Calculated properties

Crystal, Symmetry, System, Theory, Remark, Result
LaInN2, Pna21, point defect Sn(In), a hydrogen-like model (on r2SCAN's band mass), a hydrogen-like estimate, "Sn's donor level below the conduction-band bottom, by HSE06 0.03 eV; defect's deepest level by HSE06, from the nearer band edge 0.03 eV"
Mn3Co3Bi2, P-6m2, -, r²SCAN, -, formation energy 0.18 eV per atom
Ba4Mg3Al4O12, I4/mmm, -, r²SCAN, -, volume 20.7 Å³ per atom
alpha-germanium telluride, -, (11-20) slab, r2SCAN+rVV10, -, surface energy 0.47 J/m²
Pt4In, P4/mmm, -, r²SCAN, -, formation energy -0.34 eV per atom
Ta17SbN30, Amm2, (0 3 1) slab, r²SCAN, -, surface energy 1.28 J/m²
Hf2Ti3Sn4N3, R3m, (0001) slab, r²SCAN, -, adsorption energy of whole H2O in r2SCAN -0.10 eV
Tl3PbAl7S13, R3c, -, r²SCAN, -, magnetic moment 0.00 μB per atom